Crystal & Case & Method & Remark & Result \\
\hline
clean GaAs(111)B-2×2 & neutral Se atom on As's site, 1.66 nm² cell & r²SCAN+rVV10 & this method missed its lab check; the dopant has lost some of that site's bonds & segregation energy from the fifth atomic layer to an adatom's place (negative if favourable) -0.12 eV \\
bare InAs(111)B-(2×2) & neutral Sb atom on As's site, 1.92 nm² cell & RPBE//r²SCAN+rVV10 & r2SCAN+rVV10 missed its lab check & segregation energy from the fifth atomic layer to an adatom's place (negative if favourable) -0.46 eV; segregation energy from the fifth atomic layer to the top atomic layer (a site that bears an adatom) (negative if favourable) -0.09 eV; segregation energy from the fifth atomic layer to the top atomic layer (a threefold site) (negative if favourable) -0.19 eV; segregation energy from the fifth atomic layer to the third atomic layer (negative if favourable) -0.03 eV \\